First-principles data

According to HSE06 on r2SCAN geometries, a Zn atom (bonded to 4 O at 1.92 to 2.02 Å) in amorphous 1:3:6 indium-gallium-zinc oxide (quenched sample no. 7, free of defects) (remark: such values missed their lab check; a learned potential made the glass) has a ⁶⁷Zn quadrupole coupling constant (C_Q) of 9.6 MHz.

According to HSE06 on r2SCAN geometries, a Zn atom (bonded to 4 O at 1.89 to 2.11 Å) (the 3rd highest in coupling of 3 such) in amorphous Ga-Zn-O with Ga:Zn = 1:5 (quenched sample no. 3, free of defects) (remark: such values missed their lab check; a learned potential made the glass) has a ⁶⁷Zn quadrupole coupling constant (C_Q) of -29.9 MHz.

According to HSE06 on r2SCAN geometries, a Zn atom (bonded to 4 O at 1.91 to 2.03 Å) in amorphous Ga-Zn oxide (Ga:Zn = 5:1) (defect-free, quenched sample 5) (remark: such values missed their lab check; a learned potential made the glass) has a ⁶⁷Zn quadrupole coupling constant (C_Q) of -19.3 MHz.

According to DFT (r2SCAN), a Zn atom (with a share of the trapped electrons; neighbours O at 1.91 and 1.99 Å; nearest metal Ga at 2.35 Å; 4.66 Å from the defect) at interstitial H (charge -1; as a hydroxyl; nearest metals Ga at 2.5 Å, Zn at 2.6 Å, Zn at 2.7 Å, Ga at 2.7 Å and Ga at 3.6 Å) in amorphous Ga-Zn-O with Ga:Zn = 1:1 (remark: such values missed their lab check; a learned potential made the glass; metals trap two of the electrons; includes a lasting rearrangement of the glass) has a ⁶⁷Zn quadrupole coupling constant (C_Q) of 39.6 MHz and a quadrupolar asymmetry parameter η$_Q$ of 0.37.

According to DFT (r2SCAN), a Zn atom (bonded to 4 O; 3.61 Å from the defect) (the lower in coupling of 2 such) at an O vacancy holding two H (charge 0; as two H on metals; the missing O was bonded to 2 Ga and 1 Zn; nearest metals Zn at 1.7 Å, Ga at 2.3 Å, Ga at 2.3 Å, Zn at 3.4 Å and Ga at 3.4 Å) in amorphous Ga-Zn-O with Ga:Zn = 1:2 (remark: such values missed their lab check; a learned potential made the glass) has a ⁶⁷Zn quadrupole coupling constant (C_Q) of -15.5 MHz and a quadrupolar asymmetry parameter η$_Q$ of 0.65.

At the DFT (r2SCAN) level, a Zn atom (bonded to 5 O at 1.89 to 2.37 Å) in amorphous 5:1:6 indium-gallium-zinc oxide (quenched sample no. 7, free of defects) (remark: such values missed their lab check; a learned potential made the glass) shows a ⁶⁷Zn quadrupole coupling constant (C_Q) of -14.8 MHz and a quadrupolar asymmetry parameter η$_Q$ of 0.40.

At the LAK on r2SCAN geometries level, a Zn atom (bonded to 4 O; 2.78 Å from the defect) at interstitial H (charge -1; as a hydroxyl; nearest metals Ga at 2.3 Å, Zn at 2.5 Å, Ga at 2.7 Å, Zn at 2.8 Å and Ga at 2.9 Å) in amorphous Ga-Zn-O with Ga:Zn = 2:1 (remark: such values missed their lab check; a learned potential made the glass; metals trap two of the electrons) shows a ⁶⁷Zn quadrupole coupling constant (C_Q) of 31.3 MHz.

At the LAK on r2SCAN geometries level, a Zn atom (bonded to 4 O; 3.78 Å from the defect) at an O vacancy with one H 3.4 Å away (charge -1; as H on metal; the missing O was bonded to 1 Ga and 2 Zn; the metals nearest to the vacant site are Zn at 1.6 Å, Zn at 1.7 Å, Zn at 2.1 Å, Zn at 2.2 Å and Zn at 3.3 Å) in amorphous 1:1:4 indium-gallium-zinc oxide (remark: such values missed their lab check; a learned potential made the glass; it may ionize in a larger cell; metals trap two of the electrons, and in HSE06 such forms are almost never as stable as charge +1; includes a lasting rearrangement of the glass) shows a ⁶⁷Zn quadrupole coupling constant (C_Q) of -21.9 MHz.